DFT results

## reaction CH3OH* → CH3* + OH* on Ru(10-15) precovered with 1.8 acac per nm², 1.69 nm² cell, acac: acetylacetonate
r2SCAN+rVV10//rev-vdW-DF2 results
remark: the same calculation in rev-vdW-DF2 missed its lab check on clean surfaces' barriers; the barrier may be too high, as the path starts above the reactants' lowest state; the clean surface was searched harder than the layer; the clean surface's cell may differ in width
ΔETS relative to the clean surface (gas-phase reference for both): 0.34 eV

## the reaction Rh(cod)(Cp)* → Rh(Cp)* + cod* on Rh(111) precovered with 10.2 H per nm², 1.57 nm² cell, cod: 1,5-cyclooctadiene
rev-vdW-DF2 results
remark: this method missed its lab check on clean surfaces' barriers; DFT didn't follow the whole path; the clean surface's value is doubtful
ΔETS relative to the clean surface (gas-phase reference for both): 0.10 eV